DFT results

When the (110) surface plane of Mn2RuAl2Ge [P4/mmm] is calculated with r²SCAN, the E_surf is 1.31 J/m^2. When the (041) surface plane of Be4Ga2Ge3SiN10 [C2] is calculated with r²SCAN (remark: may be polar), the E_surf is 3.30 J/m^2. When the (010) surface plane of LaCo4Al [Cmmm] is calculated with r²SCAN, the E_surf is 1.41 J/m^2. We ran r²SCAN on the (301) surface plane of BeInAl2SiN5 [P2_1] and found that its E_surf is 1.96 J/m^2. We ran r²SCAN on the (112) surface of AlVO4 [Cmcm] and found that its E_surf is 0.69 J/m^2. We ran r²SCAN on the (111) surface of Mg3Nb15Sn2 [P-4m2] and found that its E_surf is 2.00 J/m^2. When the (100) surface plane of FeCo5Ga6 [Immm] is calculated with r²SCAN, the E_surf is 1.55 J/m^2. We ran r2SCAN+rVV10 on the (021) surface plane of C19N [P-1] and found that its E_surf is 4.20 J/m^2. We ran r²SCAN on the (001) surface plane of Mn2FeS3 [I-4m2] (remark: may be polar) and found that its E_surf is 0.76 J/m^2. When the (110) surface plane of Ti3Ni8Zn5 [Pm-3m] (NSP calculation) is calculated with PBEsol, the E_surf is 1.87 J/m^2. When the (010) surface plane of Cs3NaGe2Si2 [Pnma] is calculated with r²SCAN (remark: may be polar), the E_surf is 0.31 J/m^2. When the (210) surface plane of Fe4GaS8 [F-43m] is calculated with r²SCAN, the E_surf is 0.29 J/m^2. When the (10-10) surface plane of Be4SiP4 [P6_3mc] is calculated with r²SCAN, the E_surf is 0.33 J/m^2. We ran r²SCAN on the (021) surface plane of K6PbMgSc4S12 [P2/m] (remark: may be polar) and found that its E_surf is 0.44 J/m^2. We ran r²SCAN on the (02-21) surface of Bi3RhZrIr3O14 [R-3m] and found that its E_surf is 1.15 J/m^2. We ran r²SCAN on the (011) surface plane of Mo4Fe3Si5 [Amm2] and found that its E_surf is 2.04 J/m^2. We ran r²SCAN on the (10-11) surface plane of Bi3ZrIr4O14 [R-3m] and found that its E_surf is 1.17 J/m^2. When the (110) surface of IrAl2 [Fm-3m] is calculated with r²SCAN, the E_surf is 1.58 J/m^2. We ran r2SCAN+rVV10 on the (22-1) surface plane of CdZn2TeSe2 [Cc] and found that its E_surf is 0.57 J/m^2. When the (013) surface of Ta4Mn5CoAl2 [Amm2] is calculated with r²SCAN, the E_surf is 2.54 J/m^2. When the (101) surface plane of TlCu2AsS4 [I-42m] is calculated with r2SCAN+rVV10 (remark: perhaps lowered by a distortion), the E_surf is 0.23 J/m^2. When the (210) surface plane of LiGa4PbAs3 [P-43m] is calculated with r²SCAN, the E_surf is 0.43 J/m^2. We ran r²SCAN on the (001) surface plane of KLiHgGe [P2_1/m] and found that its E_surf is 0.17 J/m^2. We ran PBEsol on the (130) surface plane of W2AlB2 [Cmmm] and found that its E_surf is 2.56 J/m^2.